{"compound": "Ho-doped polar orthorhombic Hf0.5Zr0.5O2 (Pca2₁) with Ho on 18.8% of cation sites and charge-compensating vacancies on 4.69% of O sites", "system": "σ = 0, Hf13Zr13Ho6O61 SQS (one configuration), homogeneous P reversal through P4_2/nmc", "method": "r2SCAN+rVV10", "remark": "not checked against measurements; the polar phase is strongly distorted; a more distorted form of the stress-free polar phase is lower; the tetragonal structure is distorted; the reversed state isn't stable", "barrier to reach the tetragonal phase [meV per formula unit]": 6.1}